First-principles data

monoclinic HfO2 [P21/c], In on Hf's site next to Sc on Hf's site, charge -1, spin 1/2, about C1 symmetry | PBEsol on HSE06 geometries (remark: a lower, rearranged state exists) | combined contribution of all hafnium atoms to the net spin magnetisation: -0.01 electrons | combined contribution of all indium atoms to the net spin magnetisation: 0.00 electrons | combined contribution of all oxygen atoms to the net spin magnetisation: 1.02 electrons | combined contribution of all scandium atoms to the net spin magnetisation: -0.01 electrons